DFT results

At the DFT-PBEsol level, a (10-10) film of Y3PSe2 (about 14 Å thick ({211} on the underlying cubic axes), with Sc for the outermost Y) shows an average nearest-neighbor distance of 2.710 angstrom, a thickness t measured between outermost atomic centres of 12.71 angstrom and a dNN between a substituted site and the rest of the film of 2.527 angstrom.

When undoped Zr3N4 (cubic Th3P4 type, I-43d) is measured, the band gap is 1.6 eV (direct; spectroscopy combined with theory, soft X-ray spectroscopy). At the BEEF-vdW level, a neutral N vacancy defect (4-fold site) in Zr3N4 (R-3m) (periodic cell with 28 atoms) shows a theoretical maximum bandgap in the neighbourhood of the Fermi energy of 0.641 eV and a theoretical E_LUMO − E_HOMO of 0.000 eV.

At the HLE17 level, a neutral Rb vacancy defect (11-fold site) in Rb2CoI4 (P21/m) (periodic cell with 28 atoms) shows a total spin magnetic moment of the cell of 11.03 μ_B and a maximum spin magnetic moment on a single atom of 2.346 μ_B.

According to DFT-PBEsol, a neutral P vacancy defect in Zr2CuP (Amm2) (28-atom simulation cell, with respect to the elemental phases) has an energy of formation of 4.90 eV.